DFT results

According to PBEsol, FeAlF₅ (100) (Immm) (7.2 Å thick layer) has a surface energy γ of 0.65 J/m^2.
At the PBE+D3(BJ) level, the (11-20) surface of Sr2F3Cl (R3m) (4.2 Å film) (remark: doubtful: it includes the strain energy of another functional's geometry) shows a surface energy γ of 0.50 J/m^2.
At the optB88-vdW level, a neutral tungsten-site vacancy in MoWS₂Te₂ (P-6m2) (-0.75% biaxial strain in the (0001) plane of the ordered structure, 24-atom supercell, referenced to the pure elements) (remark: doubtful: it includes the strain energy of another functional's geometry) shows an E_f of 5.05 eV.
At the r2SCAN level, ordered In₀.₂Ga₀.₈As (11-20) (R3m) (8.1 Å thick layer) shows a conduction band minimum below the vacuum level of 3.91 eV.
At the PBEsol level, a neutral selenium-site vacancy (site 1 of 4) in ordered Cd₀.₇₅Hg₀.₂₅Se (R3m) (32-atom supercell, elemental reference states) shows an E_f of 2.76 eV.
According to PET-OMat-S (machine-learned potential), neutral hydrogen at an interstitial site in fcc platinum (27-atom supercell, elemental reference states) has an E_f of 0.49 eV.
At the r2SCAN level, Al2Ga2MgZnO8 (Imm2) shows an E_f of -2.63 eV/atom.
According to r2SCAN, VCr₅Si₂ (P-4m2) has an E_f of -0.23 eV/atom.
At the PBE level, ScInAl2Zn2O8 (Pm) shows an E_mix (ref. InAlZnO₄ and ScAlZnO₄, both R3m) of 11.68 meV per atom.
According to PBEsol, the (001) surface of KI (Fm-3m) (10.5 Å film) has a conduction band minimum below the vacuum level of 1.70 eV. In the lab, KI (Fm-3m) shows an electron affinity of 1.2 eV.
At the PW91 level, a substitutional tellurium impurity at the antimony site in Ga₃PAsSb (P3m1) (Te doping level: 25%) shows a mean density of states in a window of roughly ±0.4 eV centred on EF of 0.148 states/eV per atom.
According to r2SCAN, neutral hydrogen at an interstitial site in LuScSi₂O₇ (C2) (33-atom host supercell) (remark: doubtful) has a M_tot per cell of 0.956 μ_B.